First-principles data

Formula; System; Theory; Remark; Quadrupole coupling eQVzz/h of ²⁷Al [MHz]; Net spin on the atom (in its Voronoi cell) [electrons]
corundum (Al2O3); P at the Al position (P_Al), charge +1, spin 1/2, about C3 symmetry, nucleus: Al with 6 O at 1.84 to 1.96 Å, 3.17 Å from the atom with the most spin, mean of 3 alike; PBEsol on HSE06 geometries; this charge is never the stable one; 4.27; 0.002
wurtzite AlN; O-vacancy pair (O_N–Vac_Al), charge 0, spin 1, about Cs symmetry, nucleus: Al with 4 N at 1.87 to 1.89 Å, 1.87 Å from the atom with the most spin, mean of 2 alike, the higher in isotropic coupling's size of 2 such; DD-PBE0 on HSE06 geometries; -; 2.61; 0.000